Computed values

* gaseous SnCl4(NHMe2), name: tetrachloro(dimethylamine)tin: ωB97X-D3(BJ) Hirshfeld charge on the Sn atom 0.52 e, least positive Hirshfeld charge on one Cl atom -0.22 e, most positive Hirshfeld charge on one Cl atom -0.19 e, Hirshfeld charge on the dimethylamine ligand 0.26 e
* a-InGaZnO₄ (cooling rate 270 K/ps), O atom (bonded to 1 In, 2 Ga and 1 Zn; 3.26 Å from the defect) at interstitial H (charge -1; as a hydroxyl; nearest metals Ga at 2.2 Å, Ga at 2.3 Å, Ga at 2.6 Å, Zn at 2.7 Å and Ga at 2.8 Å): r2SCAN (remark: such values missed their lab check; a learned potential made the glass; metals trap two of the electrons, and in HSE06 such forms are almost never as stable as charge +1; includes a lasting rearrangement of the glass) quadrupole coupling C_Q of ¹⁷O -3.92 MHz, field-gradient asymmetry η 0.83
* lone copper adatom on bare cubic-phase TaN(100) with a distorted structure: transition-state theory on r²SCAN+rVV10 with rev-vdW-DF2's prefactor (remark: this method missed its lab check on barriers; the slab's magnetism may be an artefact; a soft, vacancy-free slab, unlike the real crystal; only a scale, as the barrier is under 3 kT) rate per path of hopping in the easiest direction (25 °C) 2.2e+11 s⁻¹, rate per path of hopping in the easiest direction (100 °C) 3.2e+11 s⁻¹, rate per path of hopping in the easiest direction (250 °C) 4.9e+11 s⁻¹, rate per path of hopping in the easiest direction (400 °C) 6.2e+11 s⁻¹
* layered hexagonal phase of AlN with a scandium cation fraction of 16.7%, constrained to stay flat, epitaxially strained to the (0001) plane of the wurtzite phase at +1% biaxial strain, single Al₄₀Sc₈N₄₈ SQS: r²SCAN+rVV10 mean Bader charge of Al 2.52 e, mean Bader charge of Sc 1.86 e, mean Bader charge of N -2.41 e